DFT results

Calculations on a thin (112̄0)-oriented layer of La1 Ni1 Si2 (thickness ≈ 8 Å, indices referred to the ordered cell, Ce substituted for the outermost La) with DFT (PBEsol) yield a magnetic moment per atom of 0.10 Bohr magnetons per atom.